First-principles data

compound	symmetry	system	method	result
tetragonal MnCoB2	I-4m2	-	PET-OMat-S (machine-learned potential)	softest optical mode frequency at q = 0 (negative if unstable) 184.9 cm^-1
rhombohedral InBSb2	R3m	-	PET-MAD-S 1.6 (machine-learned potential)	softest optical mode frequency at q = 0 (negative if unstable) 50.66 cm^-1
NbIrCoAl	P4mm	-	DFT-PBEsol	softest optical mode frequency at q = 0 (negative if unstable) 138.5 cm^-1
tetragonal CaAg2GeO4	I-42m	-	DFT-PBEsol	softest optical mode frequency at q = 0 (negative if unstable) 29.02 cm^-1
tetragonal nickel titanium (TiNi)	P4/mmm	-	DFT-PBEsol	softest optical mode frequency at q = 0 (negative if unstable) 211.7 cm^-1
trigonal MgZnSe2	P3m1	(0001) biaxial strain, ε = +0.8%	DFT-PBEsol	softest optical mode frequency at q = 0 (negative if unstable) 50.23 cm^-1; one-third of the trace of the high-frequency dielectric tensor 5.993
hexagonal NbVN2	P-6	-	DFT-PBEsol	softest optical mode frequency at q = 0 (negative if unstable) 239.1 cm^-1
wurtzite cadmium(II) oxide	-	-	DFT-PBEsol	softest optical mode frequency at q = 0 (negative if unstable) 54.50 cm^-1
rhombohedral MoSTe	R3m	(0001) biaxial strain, ε = -1.5%	PBE+D3(BJ)	softest optical mode frequency at q = 0 (negative if unstable) 162.3 cm^-1
Nowotny–Juza lithium zinc arsenide	-	-	DFT-PBE	softest optical mode frequency at q = 0 (negative if unstable) 172.5 cm^-1
orthorhombic Ta2Nb3C5	Amm2	-	PET-OMAD-S (machine-learned potential)	softest optical mode frequency at q = 0 (negative if unstable) 83.65 cm^-1
matlockite-type PbFBr	-	-	DFT-PBEsol	softest optical mode frequency at q = 0 (negative if unstable) 42.82 cm^-1; one-third of the trace of the high-frequency dielectric tensor 5.551; polarization-averaged long-wavelength refractive index 2.356